| formula | space group | system | theory | remark | solution energy of Sn relative to bulk Sn and bulk Ta [eV] |
|---|---|---|---|---|---|
| Ta4N5 | I4/m | Sn atom occupying a Ta lattice site | PBEsol on r2SCAN geometries | not checked against measurements | 5.43 |